Simulation summary

- U2Ir2In in P4/mbm: PBEsol density of states within about 0.4 eV of the Fermi energy 2.260 states/eV per atom, spin polarization near the Fermi level 22.28 %, largest local magnetic moment (spin contribution) 0.420 μ_B